Computed values

[HSE06] HfReSe3Te (space group Pm): electronic DOS in a window of about ±0.4 eV centered on the Fermi energy = 0.382 states/eV per atom
[r2SCAN] La2RhPdB2N2 (space group P-4m2): electronic DOS in a window of about ±0.4 eV centered on the Fermi energy = 0.298 states/eV per atom
[PBEsol] TiMo2Co (space group Imm2), spins up-up-down-down: electronic DOS in a window of about ±0.4 eV centered on the Fermi energy = 1.011 states/eV per atom, largest local magnetic moment (spin contribution) = 1.008 μ_B, energy relative to the state initialized with parallel spins = -3.586 meV per Co atom
[GAM] Sc3Ti3Rh4In6 (space group Amm2), on the lattice of Hf3Sc3Rh4In6: electronic DOS in a window of about ±0.4 eV centered on the Fermi energy = 0.789 states/eV per atom
[LDA] Co6P4Zr (space group P-6m2), -1.2% biaxial strain in the (10-10) plane: electronic DOS in a window of about ±0.4 eV centered on the Fermi energy = 0.664 states/eV per atom
[LDA] MgPd2Zn (space group P4/mmm), P4/mmm order with 33% unlike pairs (remark: doubtful: the k-mesh, or the interpolation on it, may be too coarse): electronic DOS in a window of about ±0.4 eV centered on the Fermi energy = 0.350 states/eV per atom
[r2SCAN] Ag5V (space group P2/m): electronic DOS in a window of about ±0.4 eV centered on the Fermi energy = 0.461 states/eV per atom, largest local magnetic moment (spin contribution) = 2.759 μ_B
[HSE06] Ni3P4PdZr3 (space group Pm): electronic DOS in a window of about ±0.4 eV centered on the Fermi energy = 0.177 states/eV per atom